DFT results

| crystal | space group | theory | mass density [g/cm3] | formation energy with respect to competing phases [meV per atom] | E_coh [eV atom⁻¹] |
|---|---|---|---|---|---|
| TeSe2 | C2/m, #12 | r2SCAN+rVV10 | 5.64 | 23 | 2.63 |